Calculated properties

When ZrIrB [Pnma] is calculated with PBE, the shear modulus of elasticity is 115 GPa and the E-modulus is 294 GPa.
When CsPdF5 [P1] (treated as non-magnetic) is calculated with r²SCAN+rVV10, the shear modulus of elasticity is 9 GPa and the E-modulus is 23 GPa.
We ran r²SCAN+rVV10 on K2Y4Cu4Se9 [C2/m] and found that its K_0 is 53 GPa.
We ran r2SCAN on K2PbI4 [I4/mmm] and found that its atomic volume is 46.6 Å³/atom.
We ran r²SCAN+rVV10 on Lu2O2(SO4) [C2/c] and found that its atomic volume is 11.1 Å³/atom.
When Li2SrSiS4 [I-42m] is calculated with HSEsol, the total magnetic moment per atom is 0.00 μB per atom.
We ran r2SCAN on MgMn2Cr2Se6 [R-3] and found that its maximum magnetic moment on an individual atom is 4.34 Bohr magnetons, its μ_0M is 0.83 T and its energy of the lowest non-ferromagnetic order relative to the ferromagnetic state is 10 meV per magnetic atom.
We ran HSE06 on PbS2O7 [P-1] and found that its calculated E_g is 6.48 eV.
When Zr2Fe11Si6 [R-3m] is calculated with r2SCAN, the maximum magnetic moment on an individual atom is 2.86 Bohr magnetons, the μ_0M is 0.00 T, the absolute value of the spin polarization at E_F is 0.0 % and the energy of the lowest non-ferromagnetic order relative to the ferromagnetic state is -59 meV per magnetic atom.
We ran r²SCAN+D3 on ZrI2 [R-3] and found that its E_f is -0.97 eV/atom. In experiments on ZrI2 (phase not stated), the formation enthalpy is -259 kJ/mol (298 K).
When LiNi2Al [Fm-3m] is calculated with PBE, the total magnetic moment per atom is 0.00 μB per atom.
We ran PBE on Ti6Pt2B [P-62m] and found that its E_f is -0.55 eV/atom.
We ran r²SCANh on BaZnSiO4 [P63] and found that its calculated direct band gap is 5.23 eV, its ρ_calc is 4.72 g/cm^3 and its E_hull (compound itself excluded from the hull) is 9 meV atom⁻¹.
We ran r²SCAN+rVV10 on AgCrP2Se6 [C2] and found that its total magnetic moment per atom is 0.30 μB per atom.
We ran PBE on V2B2As [P63/mmc] and found that its total magnetic moment per atom is 0.00 μB per atom.
When ordered Hg0.5Zn0.5F2 [I41/a] is calculated with r²SCAN+rVV10, the ρ_calc is 7.39 g/cm^3 and the cohesive energy E_c is 3.10 eV/atom.